DFT results

GGA-PBEsol predicts that a neutral Sb interstitial in half-Heusler NiMnSb (space group F-43m) (24-atom cell) has a DOS near E$_{F}$ (about ±0.4 eV) of 0.463 states/eV per atom, a spin polarisation near the Fermi level of 6.09 %, a M$_{tot}$ per cell of 29.71 μ_B and a highest spin moment of any atom of 3.635 μ_B.
rev-vdW-DF2 predicts that the neutral Va$_\text{Sr}$ defect (site 2 of 2) in trigonal Sr$_{3}$Al$_{2}$SnO$_{9}$ (space group P$\bar{3}$m1) (supercell size: 45 atoms) has a DOS near E$_{F}$ (about ±0.4 eV) of 0.691 states/eV per atom.
HSE predicts that a neutral Si vacancy (site 1 of 8) in Zr3Ti4NiSi8 (space group Pm) (32-atom cell) has a DOS near E$_{F}$ (about ±0.4 eV) of 0.424 states/eV per atom.
optB88-vdW predicts that Ti substituting for Sn (site 2 of 2) in NbMoSn2S8 (space group Pmm2) (1 in 4) has a DOS near E$_{F}$ (about ±0.4 eV) of 0.518 states/eV per atom.
r2SCAN+SOC gives the neutral Va$_\text{Ag}$ defect (next to 7 Ag, 2 Au and 2 Sn) in trigonal Au$_{3}$Ag$_{7}$Sn (space group P3m1) (supercell size: 33 atoms) a DOS near E$_{F}$ (about ±0.4 eV) of 0.282 states/eV per atom.
r2SCAN+D3(BJ)-ATM predicts that the Sn$_\text{Al}$ defect (site 2 of 8) in tetragonal Zr$_{3}$NbAl$_{12}$ (space group P4mm) (1 out of 24) has a DOS near E$_{F}$ (about ±0.4 eV) of 0.305 states/eV per atom.
PBEsol+SOC predicts that a neutral Ce vacancy in CeRu2Ge2 (space group I4/mmm) (25-atom cell) has a DOS near E$_{F}$ (about ±0.4 eV) of 1.459 states/eV per atom, a M$_{tot}$ per cell of 1.988 μ_B, a highest spin moment of any atom of 0.441 μ_B and a largest orbital moment magnitude on any atom of 0.461 μ_B.
LAK gives the neutral Va$_\text{Ta}$ defect (next to 3 Al, 12 Cr and 1 Ta) in trigonal HfTa$_{2}$Cr$_{8}$Al (space group P3m1) (supercell size: 36 atoms) a DOS near E$_{F}$ (about ±0.4 eV) of 0.809 states/eV per atom.